{"compound": "bare Mo(110)", "system": "surface Mo atom (bonded to 10 Mo, and to Cl of the adsorbate; level with the adsorbate-free surface's top heavy atom; one of 2 alike) beside intact adsorbed AlCl3, coverage 0.89 per nm²", "method": "r2SCAN ΔSCF on r2SCAN+rVV10 geometries", "remark": "its lab check passed, but had no case like this; at best metastable, as a reacted form is lower", "core-level Mo 3d5/2 binding energy (from the Fermi level, calibrated to one measured line) [eV]": 227.75, "core-level Mo 3d5/2 binding-energy shift (relative to the substrate's own line) [eV]": -0.15, "initial-state part of the Mo 3d5/2 shift (relative to the substrate's own line) [eV]": -0.01, "final-state (screening) part of the Mo 3d5/2 shift (relative to the substrate's own line) [eV]": -0.14}